Simulation summary

cubic indium phosphide [F-43m, No. 216], P_In–P_In complex, charge -1, spin 1/2, about C1 symmetry, nucleus: P with 2 P at 2.23 to 2.24 Å, part of the defect and with the most spin
functional: DFT-HSE06
remark: this charge is never the stable one; the isotropic part lacks core polarization
³¹P HFC Axx (principal value of smallest magnitude): 441 MHz
middle principal phosphorus-31 HFC value by magnitude: 442 MHz
³¹P A-tensor principal component of greatest magnitude: 868 MHz

Al_Zr near the a-ZrO2/a-Al2O3 interface, 2.7 Å from interface 1 in a-ZrO2, coordinated by 8 O
functional: TASK
remark: one site in one model; includes a wider rearrangement of the stack; involves a charge at which the stack's own anions bond to each other; not converged with the cell's size; the same calculation in HSE06 missed its lab check
ε(+1/-1) − E_VBM, a-ZrO2: 0.62 eV

yttrium-doped tetragonal ZrO2 (space group P42/nmc) with Y on 12.5% of its cation sites and compensating vacancies on 3.12% of its O sites, epitaxially strained to the (001) plane of the polar phase at 0% biaxial strain, in its own lowest-energy orientation, single Zr28Y4O62 SQS
functional: r2SCAN+rVV10
remark: the tetragonal cell is distorted, and is tetragonal only on average
density ρ: 5.878 g cm⁻³
effective polar vibrational mode frequency: 227 cm^-1

2H-WSe2 [P63/mmc], O on Se's site next to interstitial H, 2H polytype, at the measured lattice, charge 0, C3v symmetry, local vibrational mode: the 2nd highest of 4, a bend or wag of H across its bond to O, 2-fold degenerate
functional: DFT-r2SCAN
fractional contribution of the defect's hydrogen atom to the kinetic energy of the mode: 0.84
fractional contribution of the defect's oxygen atom to the kinetic energy of the mode: 0.16